Crystal & System & Method & Remark & Bulk-to-segregation-site energy difference for the solute, substitutional in bulk NiSi2 as reference (negative = exothermic segregation) [eV] \\
\hline
chlorine substituting for nickel at the Σ3 (111)[1-10] symmetric tilt grain boundary in fluorite NiSi2 & substitutional at a Ni site 0.4 Å from the GB plane, one solute per 0.88 nm² & r²SCAN & not checked against measurements; the solute relaxes over 1 Å off that site & -2.88 \\